r2SCAN+U run on rhombohedral Ni3Li2AsO8 in R-3 finished: atomic volume = 9.6 Å3/atom
hybrid DFT (HSE06) run on monoclinic Pd2TeSe3 in C2/m finished: calculated fundamental gap including spin–orbit effects = 0.00 eV
DFT (r2SCAN) run on trigonal AlPtPdY in P-3m1 finished: Re(ε) at 633 nm = -5.8, ε2 at 633 nm = 9.0
r2SCAN+rVV10 run on K2AgBaBr5 in Cmc21 finished: atomic volume = 33.4 Å3/atom